DFT results

NbVRu2 in P4/mmm, No. 123 by r²SCAN => mass per unit volume 9.826 g/cm^3, mean distance to the closest neighbouring atom 2.672 Å, unit-cell parameter a 4.238 Å, lattice parameter c 3.255 Å, mean distance d_avg of the 8 nearest atoms from the Nb site 2.672 Å
ZrTiGe2O8 in Immm, No. 71 by r²SCAN (remark: doubtful: the cell and its end members may not have kept one structure) => enthalpy of mixing ΔH_mix from the Cmmm end members TiGeO4 and ZrGeO4 7.320 meV per atom
Cs2YLuS4 in P-3m1, on the lattice of Cs2LaLuS4 by GGA-PBEsol => calculated minimum direct energy gap 2.708 eV
Zn4S3Te in R3m, No. 160, uniaxial strain ∥ [0001]: -4.5%, transverse dimensions constant by GGA-PBEsol (remark: without LO-TO splitting) => highest-frequency Γ mode without LO–TO splitting 357 cm-1
YScNb2O8 in I-4, No. 82 by MACE-MPA-0 (machine-learned potential) => volume per atom 12.2 Å^3/atom
Li2LaInTe4 in P2/m, No. 10 by HISS => calculated minimum direct energy gap 0.831 eV
Ti3Mo2Ge3C8 in P3m1, No. 156 by HSE => volume per atom 12.5 Å^3/atom
Na4Be4AsP3 in I4mm, No. 107, under 3 GPa pressure by r2SCAN+D4 => volume per atom 15.2 Å^3/atom